r2SCAN+rVV10 gives an O vacancy near the interface of amorphous HfO2 on monolayer WS2 (layer: amorphous HfO2, distance from interface 2: 4.3 Å, bonded atoms: 4 Hf) (remark: one site in one model; shallow levels aren't counted; includes a wider rearrangement of the stack; a lower structure may be missing) a most stable charge state from VBM to CBM of ML WS2 of 2 e. r2SCAN ΔSCF on r2SCAN+rVV10 geometries gives a Cl atom (bonded to Mo, and to Ti of the surface; Cl-Mo 2.43 Å, Cl-surface Ti 2.65 Å) of intact adsorbed MoOCl4 on bare anatase TiO2(101) (coverage 0.86 per nm²) (remark: not checked against measurements; partly dissociated, with a bond stretched by over 18%; at best metastable, as a reacted form is lower) a Cl 2p3/2 binding energy minus that of Cl bonded to Mo in gaseous MoOCl4 of -1.69 eV, a Cl 2p3/2 CLS in the initial-state approximation, relative to Cl bonded to Mo in isolated MoOCl4 molecules of -0.54 eV and a final-state component ΔE_final of the Cl 2p3/2 shift from Cl bonded to Mo in MoOCl4 gas of -1.15 eV. HSE06-D3//r2SCAN+rVV10 gives Zr(NEtMe)4 adsorbed on α-cristobalite SiO2(101) with 4.9 F per nm² (coverage 0.61 per nm², intact) (remark: not checked against measurements) an electronic adsorption energy ΔE_ads, exothermic negative of -0.79 eV. HSE06 on r2SCAN geometries predicts that an O atom (bonded to 3 In and 1 Ga at 1.89 to 2.43 Å) in amorphous indium gallium zinc oxide with an atomic ratio of In:Ga:Zn = 2:1:3 (no defects, quench #4) (remark: such values missed their lab check; a learned potential made the glass) has a ¹⁷O quadrupolar coupling constant C_Q of 3.49 MHz. HSE06 on r2SCAN geometries predicts that an In atom (bonded to 6 O at 2.09 to 2.39 Å) in amorphous indium gallium zinc oxide with an atomic ratio of In:Ga:Zn = 2:1:1 (no defects, quench #8) (remark: such values missed their lab check, which had only other elements; a learned potential made the glass) has an indium-115 quadrupolar coupling C_Q of -228 MHz. RPBE//rev-vdW-DF2 gives the reaction CCHCH2CCCHCHC* → CCH2CHC* + CCHCHC* on Rh(211) precovered with 5.6 O per nm² (1.07 nm² cell) (remark: not checked against measurements; the surface itself rearranges; the layer rearranges into a higher form than its reference, and a lower one may exist; the search may have missed a lower arrangement of the layer) a ΔEr (each adsorbed species calculated separately) of -0.12 eV. BEEF-vdW on rev-vdW-DF2 geometries predicts that an ordered monolayer of the carboxylic acid C13H26O2 (R-COOH → RCOO* + H*, R = dodecyl, H* on a surface anion) on clean AlN(10-10) surface (4.32 molecules per square nanometre, with 2 in the computational cell) (remark: not checked against measurements) has a reaction energy per molecule relative to the uncoated surface and gas-phase molecules (negative = favorable) of -4.63 eV. DFT-r2SCAN gives an O atom (neighbours Ga at 1.89 Å (which has 4 O), Ga at 1.91 Å (4 O), Ga at 1.92 Å (4 O); 1.83 Å from the defect) at an O vacancy holding one H (charge +1; as H on metal; the missing O was bonded to 1 In and 3 Ga; nearest metals Ga at 1.9 Å, Ga at 1.9 Å, Ga at 2.2 Å, In at 2.3 Å and Ga at 3.4 Å) in amorphous In-Ga mixed oxide with a molar In-to-Ga ratio of 1:2 (remark: not checked against measurements; a learned potential made the glass; without the cell's charged background, about 0.2 eV higher per unit of positive charge; with the core hole its sign may differ) an initial-state O 1s core-level shift (CLS) from the mean O binding energy in the defect-free film of 0.96 eV and an initial-state O 1s core-level binding energy shift relative to the same atom in the defect-free structure of 1.07 eV. LC-ωPBE-D3(BJ)/SMD//B3LYP-D4 gives the aqueous reaction HF + Hf(OH)(OSiH3)3 → SiH3(OH) + HfF(OH)(OSiH3)2 (undissociated molecules at 1 mol/L in pure water, no explicit solvent) (remark: checked against only a few measurements; the continuum hydrates HF too weakly) a change in Gibbs energy on reaction at 25 °C of -36.6 kJ/mol. PBE0-D3(BJ)/SMD//B3LYP-D4 gives hydrolysis of the Si–Ge bond in the SiGe cluster model Si(OH)2F-GeH3 by H2O in aqueous solution (associative mechanism, in pure water, 3 extra water molecules treated explicitly) (remark: this method missed its lab check) a G_rel of the product complex (25 °C, reference: infinitely separated reactants) of -80.2 kJ/mol. r2SCAN-D4//ωB97X-D3(BJ) gives the gas-phase dissociative electron attachment e⁻ + Zr(NHMe)(NMe2)3 → Zr(NMe2)3 + NHMe⁻ (remark: not checked against measurements) a thermochemical threshold at 0 K of 3.47 eV. DFT-HSE06 gives Ca_{Y}–Ca_{Y} in cubic Y2O3 (charge -1, spin 1/2, on the Y site with 6 O at a mean 2.28 Å and the Y site with 6 O at a mean 2.28 Å, about C1 symmetry, nucleus: Y with 6 O at 2.23 to 2.32 Å, 2.32 Å from the atom with the most spin) (remark: this charge is never the stable one; the isotropic part lacks core polarization) a ⁸⁹Y isotropic hyperfine coupling constant of 7.25 MHz and an anisotropic ⁸⁹Y hyperfine parameter b (A∥ = a + 2b) of -0.15 MHz. LDA on r2SCAN+rVV10 geometries gives a shorted FeCAP made of (001)-oriented Pca21 Hf0.5Zr0.5O2 and (111)-oriented, titanium-terminated TiN electrodes (8 cation layers thick, ordered alloy, rock-salt TiN strained to match the film, abrupt interfaces, single domain, polarization referenced to cubic fluorite, 1/2 extra H per outermost cation at the top interface, polarization pointing away from that interface) (remark: the same calculation in HSE06 missed its lab check; the film became distorted at an interface) a Φn (P pointing away from the interface) of 0.84 eV, a φBn at the interface where P points from the film into the electrode of 0.32 eV, a hole Schottky barrier height with polarization pointing away from the interface of 3.12 eV and a p-type Schottky barrier with polarisation pointing towards the interface of 3.64 eV. RPBE//r2SCAN+rVV10 predicts that the etch step (*Ge)3GeBr + HF(g) → (*Ge)2GeBrF + *GeH (HF breaking the Ge-Ge back bond) on bromine-terminated germanium (111) with one Ge-Br bond per top-layer atom (1.25 nm² slab model) (remark: not checked against measurements) has a binding energy of the reactant to the surface (negative if bound) of 0.00 eV and an energy of reaction from isolated reactants to product at the most favorable site sampled of 1.68 eV. RPBE//rev-vdW-DF2 gives Sc(Me-amd)3 adsorbed on Al/Sc-terminated Al3Sc(111) precovered with 6.9 CH3 per nm² (2.03 nm² cell, Me-amd: N,N'-dimethylacetamidinate) (remark: a rough estimate, and no saddle; the path's top lies elsewhere) an energy required to push the molecule through the adsorbed layer, relative to the gas of 5.43 eV. DFT-PBEsol gives polar orthorhombic (Pca21) Hf0.5Zr0.5O2 with Y on 9.38% of the cation sites and V on 9.38% of the cation sites (stress-free, one quasi-random Hf13Zr13Y3V3O64 cell, uniform polarization reversal with oxygen crossing the cation planes, through Pbcm) (remark: the same calculation in r2SCAN+rVV10 missed its lab check; the polar phase is strongly distorted; real films switch at far lower fields) an intrinsic switching field from the maximum slope of the energy path, forward of 13.4 MV/cm and an Ec (intrinsic, max. path slope, backward) of 8.2 MV/cm. rev-vdW-DF2 predicts that the reaction Ru(CH3)Cp(CO)2* → Ru(cyclo[CCHCHCHCH])(CH3)(CO)2* + H* on Ru(0001) precovered with 6.3 CH3 per nm² (lateral cell area: 1.59 nm²) (remark: the layer rearranges into a higher form than its reference, and a lower one may exist; the search may have missed a lower arrangement of the layer) has a length of the breaking C-H bond in the transition state of 1.53 angstrom, an abs(ν_imag) at the TS, rigid slab of 826 1/cm, a net Bader charge on the adsorbate in the activated complex of -1.17 e and a ZPE(TS) − ZPE(reactant state) of -0.16 eV. r2SCAN+rVV10 predicts that t-HfO2:Gd (P42/nmc) with 6.25% Gd on the cation sublattice and 1.56% charge-compensating V_O on the O sublattice (lattice-matched to the polar phase's (111) plane under +1% biaxial strain, own minimum-energy orientation, cation disorder from a single Hf30Gd2O63 SQS) (remark: this method missed its lab check; the tetragonal cell is distorted, and is tetragonal only on average) has an energy difference from the polar Pca2_1 film, E − E_film(Pca2_1) of 28.4 meV per formula unit. transition-state theory with Eckart tunneling on CCSD(T)//ωB97X-D3(BJ) gives the gas-phase protolysis Ti(CH3)Cl3 + CH3CH(CH3)OH → Ti(CH3CH(CH3)O)(CH3)Cl2 + HCl (remark: the same calculation in ωB97M-V missed its lab check on rates; its basis overbinds saddles with such heavy atoms, so the barrier is probably too low) a log10 of the bimolecular rate constant in cm³/(molecule·s) at 100 °C (high-pressure limit) of -16.9, a log10 of the bimolecular rate constant in cm³/(molecule·s) at 200 °C (high-pressure limit) of -16.7, a log10 of the bimolecular rate constant in cm³/(molecule·s) at 300 °C (high-pressure limit) of -16.5 and a log10 of the bimolecular rate constant in cm³/(molecule·s) at 400 °C (high-pressure limit) of -16.3. HSE06 on r2SCAN geometries predicts that an O atom (bonded to 4 Zn at 1.95 to 2.06 Å) in amorphous indium gallium zinc oxide with an atomic ratio of In:Ga:Zn = 1:3:6 (no defects, quench #6) (remark: such values missed their lab check; a learned potential made the glass) has a ¹⁷O quadrupolar coupling constant C_Q of 2.56 MHz. HSE06 (relaxed in HSE06) gives oxygen vacancy in amorphous Al–Sn–Zn–O (Al:Sn:Zn = 1:2:4) (electron chemical potential at the CBM, ½O2 as the reservoir) (remark: a learned potential made the glass; not checked against measurements) a standard deviation of the formation energy over sites, charge state +2 of 0.76 eV and a standard deviation of the formation energy over sites, charge state 0 of 0.37 eV. DFT-HSE06 gives a Cd_{Ge} center in rutile GeO2 (charge 0, spin 1, about D2h symmetry, nucleus: Cd with 6 O at 2.04 to 2.06 Å, part of the defect and with the most spin) a Voronoi atomic spin population ρ of 0.321 electrons, a local s-channel spin population (PAW-sphere projection) of -0.034 electrons, a net p-electron spin within the atom's projector augmented-wave sphere of -0.042 electrons, a d-orbital spin population in the atom's PAW sphere of 0.383 electrons and a f-projected spin magnetization within the atom's PAW sphere of -0.001 electrons. PBEsol on HSE06 geometries predicts that N_{O}–Al_{In} in c-In2O3 (charge 0, spin 1/2, on the In site with 6 O at a mean 2.18 Å, about C1 symmetry, nucleus: O with 4 In at 2.16 to 2.24 Å, 2.97 Å from the atom with the most spin) has a ¹⁷O Fermi contact term of -1.54 MHz, a uniaxial hyperfine constant b of the oxygen-17 nucleus (A∥ = a + 2b) of -5.29 MHz, a CQ(¹⁷O) of 2.11 MHz and a Voronoi atomic spin population ρ of 0.029 electrons. r2SCAN+rVV10//rev-vdW-DF2 gives the reaction H2O2* → 2 OH* on Ir(111) precovered with 1.9 (Cp) per nm² (1.61 nm² cell) (remark: not checked against measurements; the layer has a lower arrangement that the search missed) a ΔEr (each adsorbed species calculated separately) of -2.74 eV.